First-principles data

compound & case & functional & remark & log10 of the reactive sticking probability at 300 °C, assuming no blocking by the layer \\
\hline
the reaction Ru(tmm)(CO)3* → Ru(tmm)(CO)2* + CO* on Ru(10-15) precovered with 8.9 O per nm² & 1.69 nm² cell, tmm: trimethylenemethane & harmonic transition-state theory on r²SCAN+rVV10//rev-vdW-DF2 & the same calculation in rev-vdW-DF2 missed its lab check on clean surfaces' barriers; the layer has a lower arrangement that the search missed; the barrier may be far too high, as the path may not begin at the reactant's lowest pose; the layer rearranges into a higher form than its reference, and a lower one may exist; the search may have missed a lower arrangement of the layer; may be too fast, as any rise to the separated fragments isn't counted & 0.0 \\